ScMgPd2Ga2 (P-3m1, trigonal) was studied in r2SCAN meta-GGA, where its Sc-site V_zz equals -1.27 ×10²¹ V/m², its asymmetry parameter η of the Sc EFG tensor equals 0.00, its absolute value of eQV_zz/h at the scandium nucleus equals 6.75 MHz, its position of the highest-frequency peak in the scandium NQR spectrum equals 1.45 MHz, its Mg-site V_zz equals -0.43 ×10²¹ V/m² and its asymmetry parameter η of the Mg EFG tensor equals 0.00. Within r²SCAN+rVV10, C14H13NO3S (P-1) is found to have a N-site V_zz of -8.92 ×10²¹ V/m², an asymmetry parameter η of the N EFG tensor of 0.38, an absolute value of eQV_zz/h at the nitrogen nucleus of 4.41 MHz, a position of the highest-frequency peak in the nitrogen NQR spectrum of 3.73 MHz, a S-site V_zz of 5.93 ×10²¹ V/m² and an asymmetry parameter η of the S EFG tensor of 0.20. Within r²SCAN+rVV10, BaAgSeI (R-3m, rhombohedral) is found to have a Se-site V_zz of -3.01 ×10²¹ V/m², an asymmetry parameter η of the Se EFG tensor of 0.00, an I-site V_zz of 3.93 ×10²¹ V/m², an asymmetry parameter η of the I EFG tensor of 0.00, an absolute value of eQV_zz/h at the iodine nucleus of 65.4 MHz and a position of the highest-frequency peak in the iodine NQR spectrum of 19.6 MHz. Within r2SCAN meta-GGA, Li3VO4·6H2O (R3) is found to have a Li-site V_zz of 0.059 ×10²¹ V/m², an asymmetry parameter η of the Li EFG tensor of 0.71, an absolute value of eQV_zz/h at the lithium nucleus of 0.057 MHz, a position of the highest-frequency peak in the lithium NQR spectrum of 0.031 MHz, a V-site V_zz of -0.83 ×10²¹ V/m² and an asymmetry parameter η of the V EFG tensor of 0.00.